## SbAs2P (Pm)
r2SCAN+rVV10 results
√⟨u²⟩ per Cartesian component for Sb at 298 K: 0.115 Å
√⟨u²⟩ per Cartesian component for As at 298 K: 0.119 Å
√⟨u²⟩ per Cartesian component for P at 298 K: 0.116 Å

## monoclinic MnCrVS4 (Cm)
r2SCAN results
√⟨u²⟩ per Cartesian component for Mn at 298 K: 0.088 Å
√⟨u²⟩ per Cartesian component for Cr at 298 K: 0.075 Å
√⟨u²⟩ per Cartesian component for V at 298 K: 0.078 Å
√⟨u²⟩ per Cartesian component for S at 298 K: 0.080 Å

## monoclinic HgCd2Se3 (Cc)
r2SCAN+rVV10 results
√⟨u²⟩ per Cartesian component for Hg at 298 K: 0.198 Å
√⟨u²⟩ per Cartesian component for Cd at 298 K: 0.158 Å
√⟨u²⟩ per Cartesian component for Se at 298 K: 0.141 Å

## monoclinic LaGaSe2 (Pm)
r2SCAN+rVV10 results
√⟨u²⟩ per Cartesian component for La at 298 K: 0.078 Å
√⟨u²⟩ per Cartesian component for Ga at 298 K: 0.106 Å
√⟨u²⟩ per Cartesian component for Se at 298 K: 0.086 Å

## tetragonal Tl2CdGeTe4 (I-42m)
r2SCAN+rVV10 results
√⟨u²⟩ per Cartesian component for Tl at 298 K: 0.198 Å
√⟨u²⟩ per Cartesian component for Cd at 298 K: 0.161 Å
√⟨u²⟩ per Cartesian component for Ge at 298 K: 0.123 Å
√⟨u²⟩ per Cartesian component for Te at 298 K: 0.133 Å

## monoclinic ordered CuGa0.5Al0.5SeS (C2)
r2SCAN results
√⟨u²⟩ per Cartesian component for Cu at 298 K: 0.123 Å
√⟨u²⟩ per Cartesian component for Ga at 298 K: 0.093 Å
√⟨u²⟩ per Cartesian component for Al at 298 K: 0.092 Å
√⟨u²⟩ per Cartesian component for Se at 298 K: 0.091 Å
√⟨u²⟩ per Cartesian component for S at 298 K: 0.091 Å

## tetragonal PtSnO4 (I41md)
r2SCAN results
√⟨u²⟩ per Cartesian component for Pt at 298 K: 0.046 Å
√⟨u²⟩ per Cartesian component for Sn at 298 K: 0.054 Å
√⟨u²⟩ per Cartesian component for O at 298 K: 0.080 Å

## YInSe3 (P3m1)
r2SCAN+rVV10 results
√⟨u²⟩ per Cartesian component for Y at 298 K: 0.105 Å
√⟨u²⟩ per Cartesian component for In at 298 K: 0.115 Å
√⟨u²⟩ per Cartesian component for Se at 298 K: 0.109 Å

## SrAg2SnSe2S2 (C2)
r2SCAN+rVV10 results
√⟨u²⟩ per Cartesian component for Ag at 298 K: 0.164 Å
√⟨u²⟩ per Cartesian component for Sr at 298 K: 0.139 Å
√⟨u²⟩ per Cartesian component for Sn at 298 K: 0.108 Å
√⟨u²⟩ per Cartesian component for Se at 298 K: 0.121 Å
√⟨u²⟩ per Cartesian component for S at 298 K: 0.126 Å

## tetragonal Mg4MnTe4Se (I-4)
r2SCAN+rVV10 results
√⟨u²⟩ per Cartesian component for Mg at 298 K: 0.138 Å
√⟨u²⟩ per Cartesian component for Mn at 298 K: 0.138 Å
√⟨u²⟩ per Cartesian component for Te at 298 K: 0.128 Å
√⟨u²⟩ per Cartesian component for Se at 298 K: 0.123 Å

## monoclinic SiPN3 (P21)
r2SCAN results
√⟨u²⟩ per Cartesian component for Si at 298 K: 0.053 Å
√⟨u²⟩ per Cartesian component for P at 298 K: 0.050 Å
√⟨u²⟩ per Cartesian component for N at 298 K: 0.066 Å

## monoclinic CdZn2Te3 (Cc)
r2SCAN+rVV10 results
√⟨u²⟩ per Cartesian component for Cd at 298 K: 0.139 Å
√⟨u²⟩ per Cartesian component for Zn at 298 K: 0.129 Å
√⟨u²⟩ per Cartesian component for Te at 298 K: 0.113 Å